{"compound": "Au7CuAl2", "space_group": "I4/mmm, No. 139", "system": "(100)-oriented surface, slab thickness = 6.2 Å", "method": "PBEsol", "surface energy [J/m²]": 1.12}
{"compound": "TaMo3", "space_group": "P4/nmm, No. 129", "system": "(001)-oriented surface, slab thickness = 12.7 Å", "method": "HSE06", "remark": "doubtful: it includes the strain energy of another functional's geometry", "surface energy [J/m²]": 4.39}
{"compound": "Nb2W8Mo", "space_group": "C2/m, No. 12", "system": "(100)-oriented surface, slab thickness = 15.6 Å", "method": "HSE12", "remark": "doubtful: it includes the strain energy of another functional's geometry", "surface energy [J/m²]": 3.80}
{"compound": "Ba3Mg4La", "space_group": "P4/mmm, No. 123", "system": "(110)-oriented surface, slab thickness = 8.8 Å", "method": "PBEsol", "surface energy [J/m²]": 0.56}
{"compound": "ordered W0.2Mo0.8Ge2", "space_group": "Fmmm, No. 69", "system": "(010)-oriented surface, slab thickness = 8.2 Å", "method": "HSE06", "remark": "doubtful: it includes the strain energy of another functional's geometry", "surface energy [J/m²]": 1.75}
{"compound": "Cr3C2", "space_group": "R-3c, No. 167", "system": "(0001)-oriented surface, slab thickness = 4.5 Å", "method": "MACE-MPA-0 (machine-learned potential)", "remark": "doubtful", "surface energy [J/m²]": 2.92}
{"compound": "CrMoCN", "space_group": "P3m1, No. 156", "system": "(11-20)-oriented surface, slab thickness = 5.6 Å", "method": "r²SCAN", "surface energy [J/m²]": 2.93}
{"compound": "CaMgCu", "space_group": "Pbcm, No. 57", "system": "(100)-oriented surface, slab thickness = 11.4 Å", "method": "HSE06", "remark": "doubtful: it includes the strain energy of another functional's geometry", "surface energy [J/m²]": 0.63}
{"compound": "K4ZnSb2", "space_group": "R-3m, No. 166", "system": "(11-20)-oriented surface, slab thickness = 11.9 Å", "method": "HSE12", "remark": "doubtful: it includes the strain energy of another functional's geometry", "surface energy [J/m²]": 0.25}
{"compound": "LaCrAs2", "space_group": "R-3m, No. 166", "system": "(11-20)-oriented surface, slab thickness = 8.0 Å", "method": "r²SCAN", "surface energy [J/m²]": 1.12}
{"compound": "Cs2PbF2Cl2", "space_group": "I4/mmm, No. 139", "system": "(100)-oriented surface, slab thickness = 4.9 Å", "method": "MS-B86bl", "remark": "doubtful: it includes the strain energy of another functional's geometry", "surface energy [J/m²]": 0.09}
{"compound": "ScAuZnAl", "space_group": "F-43m, No. 216", "system": "(110)-oriented surface, slab thickness = 11.4 Å", "method": "r²SCAN", "surface energy [J/m²]": 1.13}
{"compound": "MgRuCoGe", "space_group": "F-43m, No. 216", "system": "(110)-oriented surface, slab thickness = 18.8 Å", "method": "PBEsol", "surface energy [J/m²]": 1.76}
{"compound": "AuZnGe", "space_group": "F-43m, No. 216", "system": "(110)-oriented surface, slab thickness = 4.3 Å", "method": "r²SCAN+SOC", "remark": "doubtful: it includes the strain energy of another functional's geometry", "surface energy [J/m²]": 0.87}
{"compound": "Ag3AsSe4", "space_group": "Pmn21", "system": "(100) surface, 11.9 Å film", "method": "HSE06", "surface energy [J/m²]": 0.20}
{"compound": "Sr2RuH6", "space_group": "Fm-3m", "system": "(110) surface, 10.6 Å film", "method": "LDA", "remark": "doubtful: it includes the strain energy of another functional's geometry", "surface energy [J/m²]": 0.82}
{"compound": "orthorhombic LaTaO4", "system": "(110)-oriented surface, slab thickness = 7.6 Å", "method": "r²SCAN", "surface energy [J/m²]": 1.04}
{"compound": "Fe5Al2", "space_group": "R-3m", "system": "(10-11) surface, 10.2 Å film", "method": "HSE06", "remark": "doubtful: it includes the strain energy of another functional's geometry", "surface energy [J/m²]": 2.26}
{"compound": "Sn2MnTe4", "space_group": "C2/m, No. 12", "system": "(110)-oriented surface, slab thickness = 11.7 Å", "method": "TM", "remark": "doubtful: it includes the strain energy of another functional's geometry", "surface energy [J/m²]": 0.43}
{"compound": "Ta3Ni4", "space_group": "I4/mmm", "system": "(100) surface, 6.3 Å film", "method": "MACE-MPA-0 (machine-learned potential)", "surface energy [J/m²]": 2.52}
{"compound": "BaAu2Si", "space_group": "I41/amd", "system": "(110) surface, 3.8 Å film", "method": "LDA", "remark": "doubtful: it includes the strain energy of another functional's geometry", "surface energy [J/m²]": 0.78}
{"compound": "TiCu8", "space_group": "I4/mmm, No. 139", "system": "(110)-oriented surface, slab thickness = 10.9 Å", "method": "LDA", "remark": "doubtful: it includes the strain energy of another functional's geometry", "surface energy [J/m²]": 1.76}
{"compound": "RhAsP", "space_group": "P21/c, No. 14", "system": "(001)-oriented surface, slab thickness = 5.5 Å", "method": "r²SCAN+rVV10", "remark": "doubtful: it includes the strain energy of another functional's geometry", "surface energy [J/m²]": 1.45}
{"compound": "Ca3IrAl3Si2", "space_group": "P-62m, No. 189", "system": "(10-10)-oriented surface, slab thickness = 5.9 Å", "method": "PET-OMAD-S (machine-learned potential)", "surface energy [J/m²]": 1.16}